{"formula": "Ru(0001) (clean)", "case": "band of the rock of CH3 bonded to Ru and Si (the 3rd highest in wavenumber of 3 such; 2 modes per cell) at the reacting site before the step SiMe3* → SiMe2* + Me* (earlier: SiMe3(NMe2) dissociates at its bond to NMe2), cell area 1.0 nm²", "xc": "r²SCAN+rVV10", "remark": "such values missed their lab check in r2SCAN+rVV10", "harmonic vibrational frequency of the band's lowest mode [cm-1]": 686, "max. harmonic freq. in the band [cm-1]": 709}
{"formula": "(101) surface of α-cristobalite SiO₂ with 4.9 Q³ silanols/nm²", "case": "band of the rock of CH3 bonded to C (mixed with the C-C stretch of CH3 bonded to C; 2 modes per cell) at the reacting site after the step O-SiMe3* + SiH2(NEt2)2 → O-SiH2(NEt2)* + SiMe3(NEt2) (earlier: SiMe3(NMe2) binds at O-H and loses NMe2 as HNMe2), cell area 1.6 nm²", "xc": "r²SCAN+rVV10", "remark": "such values missed their lab check in r2SCAN+rVV10; the product may have lower forms", "harmonic vibrational frequency of the band's lowest mode [cm-1]": 1106, "max. harmonic freq. in the band [cm-1]": 1124, "harmonic infrared absorption frequency for surface-normal polarisation [cm-1]": 1123, "harmonic vibrational frequency (E ∥ surface) [cm-1]": 1110}
{"formula": "a-InGaZnO₄ (6.9 OH/nm²)", "case": "band of the rock of CH3 bonded to C (mixed with the O-C stretch of CH2 bonded to C and O; C-C stretch of CH3 bonded to C; the 2nd highest in wavenumber of 3 such; 3 modes per cell) at the reacting site after the step O-H* + Si(OEt)4 → O-Si(OEt)3* + EtOH, cell area 1.2 nm²", "xc": "r²SCAN+rVV10", "remark": "such values missed their lab check in r2SCAN+rVV10; one small patch, and a learned potential made the glass; the product may have lower forms", "harmonic vibrational frequency of the band's lowest mode [cm-1]": 1115, "max. harmonic freq. in the band [cm-1]": 1125}